First-principles data

crystal & space group & case & method & distance between the Cd-S neighbours that the load stretches most (at 17.5% shear strain) [Å] & distance between the Cd-S neighbours that the load stretches most (at 21% shear strain) [Å] & distance between the Cd-S neighbours that the load stretches most (at 24.5% shear strain) [Å] & distance between the Cd-S neighbours that the load stretches most (at 26.3% shear strain) [Å] & distance between the Cd-S neighbours that the load stretches most (at 28% shear strain) [Å] & distance between the Cd-S neighbours that the load stretches most (at 29.8% shear strain) [Å] \\
\hline
cadmium sulphide & P6$_{3}$mc & wurtzite structure, in shear on (10-10) along [-12-10], other stresses relaxed & r2SCAN meta-GGA & 2.568 & 2.577 & 2.588 & 2.593 & 2.599 & 2.603 \\